First-principles data

crystal & space group & system & theory & remark & result \\
\hline
amorphous InGaZnO_x (In/Ga/Zn molar ratio 1/2/1) & - & O atom (bonded to 1 Ga and 2 Zn at 1.82 to 1.90 Å), no defects, quench #1 & HSE06 on r²SCAN geometries & such values missed their lab check; a learned potential made the glass & ¹⁷O QCC (C_Q) 5.21 MHz \\
orthorhombic AlCu$_{3}$ & #59 & Cu on Al's site paired with one Al vacancy, axes labelled so that a is shorter than b & RPBE & the same calculation in r2SCAN missed its lab check on diffusion in compounds; its lowest form is Cu vacancy plus 2 × Cu on Al's site & migration barrier along the b axis relative to the lowest metastable state on the path 0.72 eV; E$_{sp}$ − E$_{unrec}$ (∥ b), saddle point minus unreconstructed defect 0.70 eV \\